First-principles data

At the PBEsol level, the (11-20) facet of InNaS2 (#166) (3.8 Å film) shows an electron affinity of 3.22 eV.
At the PET-OMat-S (machine-learned potential) level, Pd3CoN (#123) shows a cell volume per atom of 13.1 Å³ per atom.
According to PBE+D3(BJ), In2NP (P3m1) has a DOS near E_F (about ±0.2 eV) of 0.117 states/eV per atom.
According to SevenNet-0 (machine-learned potential), a neutral vacancy on the germanium sublattice (VGe) in ordered Mg2Si0.5Ge0.5 (#123) (24-atom cell, from the pure elements) has an E_form of 1.99 eV.
According to PBEsol, a neutral vacancy on the platinum sublattice (VPt) in PtNiF6 (#148) (32-atom cell) has an average outward breathing displacement of the defect's nearest neighbours of 0.164 Å and a largest host-atom relaxation distance of 0.237 Å.
According to r²SCAN, ordered Zr0.25Ti1.75N (#38) has a DOS near E_F (about ±0.4 eV) of 0.473 states/eV per atom.
According to PBEsol, the (0001) facet of alpha-titanium(III) oxide (7.0 Å film) (remark: doubtful: it includes the strain energy of another functional's geometry) has a surface formation energy of 1.79 J/m^2.
According to MACE-MPA-0 (machine-learned potential), Yb2SO (#123) has an alloy formation enthalpy from the Fm-3m parent compounds YbO and YbS of 363.4 meV atom⁻¹.
At the PBE level, the (001) surface of Sc2AlN3 (I4/mmm) (6.5 Å film) shows an average nearest-neighbour interatomic distance of 2.059 Å, a vertical distance between the film's topmost and bottommost nuclei of 4.149 Å and a minimum atomic pair distance r_min of 2.044 Å.
According to PBEsol, the (10-10) facet of NiMn2O3 (#164) (8.0 Å film) (remark: doubtful) has a computed band gap of 0.00 eV.
At the PBEsol+D3 level, a chlorine-on-iodine substitution (ClI) (2-fold site) in a sheet of tellurium monoiodide (TeI) (1 in 16) (remark: doubtful: it includes the strain energy of another functional's geometry) shows a substitution energy of -0.11 eV.
At the PBEsol level, an antimony-on-tin substitution (SbSn) in ordered Sn0.5Ge0.5 (#216) (1 in 16) shows a length of lattice vector a of 6.129 Å, an average nearest-neighbor distance at the 4-coordinate dopant site of 2.692 Å and a relative change in volume per atom of 0.955 %.